{"formula": "monoclinic AsS3F", "sg": "#7", "xc": "PBEsol+D3(BJ)", "hole mass (harmonic mean over directions) [m_e]": 0.777}
{"formula": "monoclinic C8H7NO2", "sg": "#4", "xc": "HISS", "remark": "doubtful", "hole mass (harmonic mean over directions) [m_e]": 2.087}
{"formula": "B11 TiAu", "sg": "P4/nmm", "case": "+1.5% biaxial strain in the (110) plane", "xc": "TM", "computed band gap [eV]": 0.00}
{"formula": "monoclinic Ag2CdS2", "sg": "#14", "xc": "PET-OMAD-S (machine-learned potential)", "energy of formation [eV/atom]": -0.19}
{"formula": "HfZrSe10", "sg": "Amm2", "xc": "optPBE-vdW", "volume [Å³/atom]": 27.5}
{"formula": "monoclinic C16H10ZnN4S4", "sg": "#5", "case": "+2% biaxial strain in the (010) plane", "xc": "DD-r2SCANH", "computed band gap [eV]": 4.79}
{"formula": "tetragonal Mg2LiAlTe4", "sg": "#121", "xc": "GGA-PBEsol", "mean electron mass [m_e]": 0.22}
{"formula": "tetragonal Li2CdGeTe4", "sg": "#121", "xc": "GGA-PBEsol", "hole mass (harmonic mean over directions) [m_e]": 0.286}
{"formula": "tetragonal Mn4Fe", "sg": "#87", "xc": "GGA-PBEsol", "remark": "doubtful: it relaxed to a cell whose proportions differ from the given one's by over 8%", "energy of formation [eV/atom]": 0.08}
{"formula": "orthorhombic tetraiodomethane", "sg": "#43", "xc": "HSE06+D3", "computed smallest direct gap [eV]": 2.492, "hole mass (harmonic mean over directions) [m_e]": 1.836}
{"formula": "tetragonal Sc2CdGa2", "sg": "#127", "xc": "r²SCAN", "volume [Å³/atom]": 19.6}
{"formula": "orthorhombic Ti2WMoS8", "sg": "#25", "xc": "r2SCAN+rVV10", "density [g/cm³]": 4.681, "mean distance to the nearest neighbour [Å]": 2.415, "lattice constant a [Å]": 3.248, "lattice constant b [Å]": 12.27, "lattice constant c [Å]": 5.628, "mean distance from the W site to its 6 nearest neighbours [Å]": 2.420}
{"formula": "BaIn2Te4", "sg": "I422", "xc": "GGA-PBEsol", "volume [Å³/atom]": 36.1}
{"formula": "TiSe", "sg": "Pnma", "case": "-2.4% biaxial strain in the (001) plane", "xc": "LAK", "density of states within about 0.2 eV of the Fermi level [states/eV per atom]": 0.475}
{"formula": "trigonal CsAlAsH", "sg": "#156", "case": "+1.6% biaxial strain in the (0001) plane", "xc": "r²SCAN", "volume [Å³/atom]": 25.3}
{"formula": "orthorhombic Ba2Lu2O5", "sg": "#46", "xc": "r²SCAN", "computed band gap [eV]": 2.61}
{"formula": "Ba5As2OSe", "sg": "P4/mmm", "xc": "WC", "volume [Å³/atom]": 33.7}
{"formula": "RhNiAl2", "sg": "Fm-3m", "xc": "HSE", "volume [Å³/atom]": 12.6}
{"formula": "monoclinic SbTeSe4", "sg": "#10", "xc": "LDA", "computed band gap [eV]": 0.00}
{"formula": "tetragonal Pb4ZnSeTe4", "sg": "#139", "xc": "GFN1-xTB (tight binding)", "elastic constant C44 [GPa]": 12.39, "Poisson's ratio (Hill average)": 0.327, "longitudinal speed of sound in a polycrystal [km/s]": 3.820, "transverse speed of sound in a polycrystal [km/s]": 1.937, "elastic Debye temperature [K]": 210.7}
{"formula": "HfRh2Cu", "sg": "P4/mmm", "xc": "PET-MAD-S 1.6 (machine-learned potential)", "shear modulus (Hill average) [GPa]": 94.63, "Young's modulus (Hill average) [GPa]": 246.6, "elastic constant C11 [GPa]": 297.3, "elastic constant C12 [GPa]": 153.6, "elastic constant C13 [GPa]": 167.3, "elastic constant C33 [GPa]": 308.2}
{"formula": "monoclinic Cr3Rh7", "sg": "#12", "case": "on the lattice of Cr3Pt7", "xc": "r²SCAN", "remark": "doubtful", "density of states within about 0.2 eV of the Fermi level [states/eV per atom]": 1.064, "spin polarisation near the Fermi level [%]": 31.14, "largest spin moment on one atom [μB]": 3.268}
{"formula": "tetragonal RePd5Si", "sg": "#123", "xc": "v2-sregTM", "net moment [μB/atom]": 0.40}
{"formula": "cubic V2Pt6B", "sg": "#225", "xc": "GAM", "net moment [μB/atom]": 0.56}